First-principles data

Tl2YCuTe3 [P63/mmc]
functional: PBEsol, quasi-harmonic to first order
PBEsol coefficient of linear thermal expansion (CLTE) at 300 K, averaged over the three axes: 17.4 ×10⁻⁶ K⁻¹
average linear thermal expansion coefficient from 300 to 1000 K calculated with PBEsol: 17.6 ×10⁻⁶ K⁻¹
average Grüneisen parameter at 300 K (PBEsol): 1.46
PBEsol thermal pressure coefficient at 300 K: 1.97 MPa/K

LiSrSF [P4/nmm]
functional: PBEsol, quasi-harmonic to first order
PBEsol coefficient of linear thermal expansion (CLTE) at 300 K, averaged over the three axes: 19.1 ×10⁻⁶ K⁻¹
average Grüneisen parameter at 300 K (PBEsol): 1.40
PBEsol thermal pressure coefficient at 300 K: 2.98 MPa/K
coefficient of linear thermal expansion parallel to the a axis at 300 K calculated with PBEsol: 19.2 ×10⁻⁶ K⁻¹
PBEsol linear thermal expansion coefficient along the b axis at 300 K: 19.2 ×10⁻⁶ K⁻¹
axial thermal expansivity in the c direction at 300 K from DFT-PBEsol: 18.9 ×10⁻⁶ K⁻¹

CaRuGe [P4/nmm]
functional: PBEsol, quasi-harmonic to first order
PBEsol coefficient of linear thermal expansion (CLTE) at 300 K, averaged over the three axes: 9.0 ×10⁻⁶ K⁻¹
average Grüneisen parameter at 300 K (PBEsol): 0.90
coefficient of linear thermal expansion parallel to the a axis at 300 K calculated with PBEsol: 4.6 ×10⁻⁶ K⁻¹
PBEsol linear thermal expansion coefficient along the b axis at 300 K: 4.6 ×10⁻⁶ K⁻¹
axial thermal expansivity in the c direction at 300 K from DFT-PBEsol: 17.6 ×10⁻⁶ K⁻¹

Y₃Sc₂Al₅B₂₀ [Cmmm]
functional: PBEsol, quasi-harmonic to first order
PBEsol coefficient of linear thermal expansion (CLTE) at 300 K, averaged over the three axes: 7.3 ×10⁻⁶ K⁻¹
average linear thermal expansion coefficient from 300 to 1000 K calculated with PBEsol: 9.5 ×10⁻⁶ K⁻¹
average Grüneisen parameter at 300 K (PBEsol): 1.42
PBEsol thermal pressure coefficient at 300 K: 3.87 MPa/K

Zr₆RuSn₂ [P6̄2m]
functional: PBEsol, quasi-harmonic to first order
PBEsol coefficient of linear thermal expansion (CLTE) at 300 K, averaged over the three axes: 8.9 ×10⁻⁶ K⁻¹
average linear thermal expansion coefficient from 300 to 1000 K calculated with PBEsol: 9.4 ×10⁻⁶ K⁻¹
average Grüneisen parameter at 300 K (PBEsol): 1.63
PBEsol thermal pressure coefficient at 300 K: 3.14 MPa/K

Cs₂NaGaF₆ [Fm3̄m]
functional: PBEsol, quasi-harmonic to first order
PBEsol coefficient of linear thermal expansion (CLTE) at 300 K, averaged over the three axes: 34.2 ×10⁻⁶ K⁻¹
average Grüneisen parameter at 300 K (PBEsol): 1.73

potassium lanthanum tetrafluoride [P4/mmm]
functional: PBEsol, quasi-harmonic to first order
PBEsol coefficient of linear thermal expansion (CLTE) at 300 K, averaged over the three axes: 22.5 ×10⁻⁶ K⁻¹
average Grüneisen parameter at 300 K (PBEsol): 1.58
PBEsol thermal pressure coefficient at 300 K: 3.51 MPa/K
coefficient of linear thermal expansion parallel to the a axis at 300 K calculated with PBEsol: 15.5 ×10⁻⁶ K⁻¹
PBEsol linear thermal expansion coefficient along the b axis at 300 K: 15.5 ×10⁻⁶ K⁻¹
axial thermal expansivity in the c direction at 300 K from DFT-PBEsol: 36.5 ×10⁻⁶ K⁻¹

Al2SiCN2 [R3m]
functional: PBEsol, quasi-harmonic to first order
PBEsol coefficient of linear thermal expansion (CLTE) at 300 K, averaged over the three axes: 3.0 ×10⁻⁶ K⁻¹
average linear thermal expansion coefficient from 300 to 1000 K calculated with PBEsol: 4.9 ×10⁻⁶ K⁻¹
average Grüneisen parameter at 300 K (PBEsol): 0.78
PBEsol thermal pressure coefficient at 300 K: 1.84 MPa/K

AgScTi₂Te₆ [P3̄1m]
functional: PBEsol, quasi-harmonic to first order
PBEsol coefficient of linear thermal expansion (CLTE) at 300 K, averaged over the three axes: 16.8 ×10⁻⁶ K⁻¹
average Grüneisen parameter at 300 K (PBEsol): 1.43
coefficient of linear thermal expansion parallel to the a axis at 300 K calculated with PBEsol: 15.5 ×10⁻⁶ K⁻¹
PBEsol linear thermal expansion coefficient along the b axis at 300 K: 15.5 ×10⁻⁶ K⁻¹
axial thermal expansivity in the c direction at 300 K from DFT-PBEsol: 19.6 ×10⁻⁶ K⁻¹

tungsten(IV) oxide [P2₁]
functional: PBEsol, quasi-harmonic to first order
PBEsol coefficient of linear thermal expansion (CLTE) at 300 K, averaged over the three axes: 3.4 ×10⁻⁶ K⁻¹
average linear thermal expansion coefficient from 300 to 1000 K calculated with PBEsol: 4.4 ×10⁻⁶ K⁻¹
average Grüneisen parameter at 300 K (PBEsol): 0.87
measured: WO2 (P21/c): linear thermal expansion coefficient 2.6 10⁻⁶/K (293 K)

Ti₂Ni₅Pt [Cmcm]
functional: PBEsol, quasi-harmonic to first order
PBEsol coefficient of linear thermal expansion (CLTE) at 300 K, averaged over the three axes: 9.4 ×10⁻⁶ K⁻¹
average linear thermal expansion coefficient from 300 to 1000 K calculated with PBEsol: 10.1 ×10⁻⁶ K⁻¹
average Grüneisen parameter at 300 K (PBEsol): 1.93

half-Heusler LiMgP
functional: PBEsol, quasi-harmonic to first order
PBEsol coefficient of linear thermal expansion (CLTE) at 300 K, averaged over the three axes: 14.9 ×10⁻⁶ K⁻¹
average linear thermal expansion coefficient from 300 to 1000 K calculated with PBEsol: 16.6 ×10⁻⁶ K⁻¹
average Grüneisen parameter at 300 K (PBEsol): 1.20
PBEsol thermal pressure coefficient at 300 K: 2.39 MPa/K

CsRbGeF6 [P3m1]
functional: PBEsol, quasi-harmonic to first order
PBEsol coefficient of linear thermal expansion (CLTE) at 300 K, averaged over the three axes: 42.8 ×10⁻⁶ K⁻¹
average Grüneisen parameter at 300 K (PBEsol): 0.71
PBEsol thermal pressure coefficient at 300 K: 1.45 MPa/K

Cs₃SnF₅ [Pm]
functional: PBEsol, quasi-harmonic to first order
PBEsol coefficient of linear thermal expansion (CLTE) at 300 K, averaged over the three axes: 46.9 ×10⁻⁶ K⁻¹
average Grüneisen parameter at 300 K (PBEsol): 1.32
PBEsol thermal pressure coefficient at 300 K: 2.08 MPa/K

strontium chromate(VI) [P6₂22]
functional: PBEsol, quasi-harmonic to first order
PBEsol coefficient of linear thermal expansion (CLTE) at 300 K, averaged over the three axes: 8.4 ×10⁻⁶ K⁻¹
average linear thermal expansion coefficient from 300 to 1000 K calculated with PBEsol: 9.4 ×10⁻⁶ K⁻¹
average Grüneisen parameter at 300 K (PBEsol): 0.72

Th₂Ir₂In [P4/mbm]
functional: PBEsol, quasi-harmonic to first order
PBEsol coefficient of linear thermal expansion (CLTE) at 300 K, averaged over the three axes: 9.9 ×10⁻⁶ K⁻¹
average linear thermal expansion coefficient from 300 to 1000 K calculated with PBEsol: 10.2 ×10⁻⁶ K⁻¹
average Grüneisen parameter at 300 K (PBEsol): 2.19
PBEsol thermal pressure coefficient at 300 K: 4.04 MPa/K